Task: estimate the r²SCAN+U result for K$_{2}$Co(SO$_{4}$)$_{2}$·6H$_{2}$O Tutton's salt.
Answer: nearest neighbours (H–O) 0.98 Å, nearest neighbours (S–O) 1.47 Å, nearest neighbours (Co–O) 2.03 Å and nearest neighbours (K–O) 2.72 Å

Q: What does DFT (r2SCAN) give for Pd$_{8}$GaSb$_{2}$ [C2/m]?
A: The nearest neighbours (Pd–Ga) is 2.57 Å and the nearest neighbours (Pd–Sb) is 2.62 Å.

Q: What does r²SCAN+rVV10 give for CsNaCdS$_{2}$ [I-4m2]?
A: The nearest neighbours (Cd–S) is 2.63 Å, the nearest neighbours (Na–S) is 2.63 Å and the nearest neighbours (Cs–S) is 3.74 Å.

Task: estimate the DFT (r2SCAN) result for TiMnCoGe [F-43m].
Answer: nearest neighbours (Mn–Ge) 2.50 Å, nearest neighbours (Ti–Co) 2.50 Å and nearest neighbours (Ti–Mn) 2.50 Å